When antimony on the silicon site (SbSi) (site 3 of 3) in monoclinic Ca4Au5Si3 (Cm) (1 in 9) is calculated with r2SCAN+D3(BJ), the electronic density of states near the Fermi level (within about 0.4 eV) is 0.304 states/eV per atom.
We ran DFT-r2SCAN on Y2Pd9Te (P4/mmm) and found that its electronic density of states near the Fermi level (within about 0.4 eV) is 0.490 states/eV per atom.
When rhombohedral MnCo4Te6 (R-3) is calculated with DFT-r2SCAN (remark: not the ground state), the electronic density of states near the Fermi level (within about 0.4 eV) is 0.421 states/eV per atom, the spin polarization near the Fermi level is 40.25 % and the maximum atom-resolved spin moment is 4.020 μ_B.
When orthorhombic Sc3S4 (Cmmm) is calculated with DFT-PBEsol, the electronic density of states near the Fermi level (within about 0.4 eV) is 0.268 states/eV per atom.
We ran DFT-PBEsol on neutral carbon in an interstitial position (C_i) in tetragonal BaCo2B2 (I4/mmm) (25-atom cell) and found that its electronic density of states near the Fermi level (within about 0.4 eV) is 0.468 states/eV per atom.
We ran MGGAC on germanium on the tin site (GeSn) (next to 4 Sn) in tetragonal SiSn (I-4m2) (20% Ge) and found that its electronic density of states near the Fermi level (within about 0.4 eV) is 0.011 states/eV per atom.
When orthorhombic W5Mo3 (Pmm2) is calculated with DFT-r2SCAN, the electronic density of states near the Fermi level (within about 0.4 eV) is 0.482 states/eV per atom.
We ran HSE12 on a neutral Ba vacancy in BaCu (R-3m) (28-atom cell) (remark: doubtful: the average over energy may be far from the value at the Fermi level itself, and can even change the other way) and found that its electronic density of states near the Fermi level (within about 0.4 eV) is 0.582 states/eV per atom.
When tin on the silicon site (SnSi) (site 6 of 6) in orthorhombic Si2CGe (Pmm2) (1 in 24) is calculated with GFN1-xTB (tight binding), the electronic density of states near the Fermi level (within about 0.4 eV) is 0.076 states/eV per atom.
We ran DFT-HSE06 on a neutral silicon antisite on the technetium site (SiTc) in FeSi-type TcSi (32-atom cell) and found that its electronic density of states near the Fermi level (within about 0.4 eV) is 0.451 states/eV per atom.
We ran BEEF-vdW on tetragonal HfZr2In (P4/mmm) and found that its electronic density of states near the Fermi level (within about 0.4 eV) is 0.949 states/eV per atom.
When tetragonal VMnAl2 (P4/mmm) is calculated with DFT-r2SCAN, the electronic density of states near the Fermi level (within about 0.4 eV) is 0.597 states/eV per atom, the spin polarization near the Fermi level is -12.16 % and the maximum atom-resolved spin moment is 2.857 μ_B.
When Re substituting for Cr in C11b Cr2Al (I4/mmm) (1 in 18) is calculated with vdW-DF-cx, the electronic density of states near the Fermi level (within about 0.4 eV) is 0.754 states/eV per atom.
We ran r2SCAN-L on SrNi2Mg3 (P6/mmm) and found that its electronic density of states near the Fermi level (within about 0.4 eV) is 0.561 states/eV per atom.
When a neutral Mo vacancy (site 1 of 3) in Mo3MnGa2C2 (P3m1) (32-atom cell) is calculated with DFT-HSE06, the electronic density of states near the Fermi level (within about 0.4 eV) is 0.301 states/eV per atom, the spin polarization near the Fermi level is 5.87 %, the net spin magnetic moment per cell is 9.973 μ_B and the maximum atom-resolved spin moment is 3.102 μ_B.
We ran HISS on monoclinic Ti9Fe2Au16 (C2/m) (far pair) and found that its electronic density of states near the Fermi level (within about 0.4 eV) is 0.249 states/eV per atom.
When a neutral silver vacancy defect (VAg) (site 1 of 5) in tetragonal Ag12InAl3 (P4/mmm) (32-atom cell) is calculated with DFT-HSE06, the electronic density of states near the Fermi level (within about 0.4 eV) is 0.280 states/eV per atom.
When triclinic In3AsSb2 (P1) is calculated with SOGGA, the electronic density of states near the Fermi level (within about 0.4 eV) is 0.378 states/eV per atom.
We ran DFT-PBEsol on lanthanum on the yttrium site (LaY) in trigonal Mg3Y3Pt2Al (P31m) (1 in 9) and found that its electronic density of states near the Fermi level (within about 0.4 eV) is 0.675 states/eV per atom.
When tin on the germanium site (SnGe) (6-fold site) in tetragonal LaOsGe3 (I4mm) (3.7% Sn) is calculated with DFT-r2SCAN, the electronic density of states near the Fermi level (within about 0.4 eV) is 0.356 states/eV per atom.
When a neutral Bi vacancy in Y5Bi4S (I4/m) (30-atom cell) is calculated with DFT-PBEsol, the electronic density of states near the Fermi level (within about 0.4 eV) is 0.360 states/eV per atom.
We ran DFT-r2SCAN on Pd substituting for Ni (site 4 of 4) in RuCo7Ni4 (P3m1) (8.33% Pd) and found that its electronic density of states near the Fermi level (within about 0.4 eV) is 0.890 states/eV per atom, its spin polarization near the Fermi level is -54.13 %, its net spin magnetic moment per cell is 45.48 μ_B and its maximum atom-resolved spin moment is 1.947 μ_B.
When tetragonal Cd2ZrScBi2 (P-4m2) is calculated with vdW-DF-cx, the electronic density of states near the Fermi level (within about 0.4 eV) is 0.625 states/eV per atom.
We ran DFT-r2SCAN on a neutral scandium vacancy defect (VSc) (next to 2 Al, 4 In and 6 Sc) in tetragonal Sc5In2Al (I4/mmm) (32-atom cell) and found that its electronic density of states near the Fermi level (within about 0.4 eV) is 1.051 states/eV per atom.
When hexagonal Sb2Te (P-3m1) is calculated with r2SCAN+rVV10, the electronic density of states near the Fermi level (within about 0.4 eV) is 0.155 states/eV per atom.
When Ta3Se4 (P63/m) is calculated with BLYP, the electronic density of states near the Fermi level (within about 0.4 eV) is 0.406 states/eV per atom.
We ran DFT-r2SCAN on tetragonal La2Pt4AlGe3 (P-4m2) and found that its electronic density of states near the Fermi level (within about 0.4 eV) is 0.516 states/eV per atom.
When nickel on the copper site (NiCu) (site 2 of 4) in zeta-Cu10Sn3 (P63/m) (1 in 20) is calculated with HSEsol (remark: doubtful), the electronic density of states near the Fermi level (within about 0.4 eV) is 0.187 states/eV per atom.
We ran DFT-HSE06 on monoclinic RhPd3Ge4 (Pm) and found that its electronic density of states near the Fermi level (within about 0.4 eV) is 0.216 states/eV per atom.
When a neutral copper vacancy defect (VCu) (site 1 of 3) in orthorhombic PtPd4Cu3 (Pmma) (32-atom cell) is calculated with r2SCAN+SOC, the electronic density of states near the Fermi level (within about 0.4 eV) is 0.890 states/eV per atom.
When cubic Ir2ZnGa (Fm-3m) is calculated with r2SCAN+SOC (remark: doubtful), the electronic density of states near the Fermi level (within about 0.4 eV) is 0.314 states/eV per atom.
We ran HSE12s on MgPt5Pd2 (C2/m) and found that its electronic density of states near the Fermi level (within about 0.4 eV) is 0.670 states/eV per atom.